Simulation summary

Compound  Space group  System  Method  Remark  Surface energy [J/m2]
YPtAg2  I4/mmm  (100) surface, 4.0 Å film  r²SCAN  -  1.33
AgCuF₃(001)  Pnma  d_slab = 8.3 Å  PBEsol  -  0.27
AlN (aluminium nitride)  P4₂/mnm  (110) facet, d_slab = 16.8 Å  AM05  doubtful: it includes the strain energy of another functional's geometry  2.68
Nb₂PtAl₃(10-10)  P6₃/mmc  d_slab = 9.0 Å  PBEsol  -  2.14
WTi2O6  P-31m  (10-10) surface, 17.2 Å film  PET-OMat-S (machine-learned potential)  -  1.39
LaPdSn₂(100)  Cmcm  d_slab = 6.7 Å  MACE-MPA-0 (machine-learned potential)  -  0.85
NaCaP(110)  F-43m  d_slab = 9.5 Å  PBEsol  -  0.63
ZrTi2V2N5  I4/mmm  (110) surface, 6.4 Å film  r2SCAN+rVV10  -  1.41
AuAlS2  P2/c  (110) surface, 9.4 Å film  LDA  doubtful: it includes the strain energy of another functional's geometry  1.01
MoSi2  Pnma  (001) surface, 4.2 Å film  r²SCAN  -  2.70
SnPtGe(110)  F-43m  d_slab = 6.6 Å  r2SCAN+SOC  -  0.75
Cr₂Rh₃Zn(101)  P4/mmm  d_slab = 8.5 Å  r²SCAN  -  2.23
RhNi3Al4  P4/mmm  (110) surface, 8.2 Å film  HSE06  doubtful: it includes the strain energy of another functional's geometry  1.81
Co₂Pt₂Ni₃(100)  C2/m  d_slab = 4.0 Å  HSE12s  doubtful: it includes the strain energy of another functional's geometry  1.52
Ti₃MoCo₂Si₃(010)  Amm2  d_slab = 10.7 Å  optPBE-vdW  doubtful: it includes the strain energy of another functional's geometry  2.60
In2Ga3P5  I-4m2  (100) surface, 7.9 Å film  r2SCAN+SOC  doubtful: it includes the strain energy of another functional's geometry  0.79